| Compound | Space group | System | Theory | Computed band-gap energy [eV] |
|---|---|---|---|---|
| Mg3La2Pd2 | C2/m | (100) surface plane, slab thickness = 14.4 Å | DFT (PBEsol) | 0.00 |